Computed values

[MACE-MPA-0 (machine-learned potential)] Pt2CuAl6 [I4/mmm], +0.75% biaxial strain in the (001) plane: energy relative to the unstrained cell = 0.744 meV/atom, mean in-plane stress, positive in tension = 0.941 GPa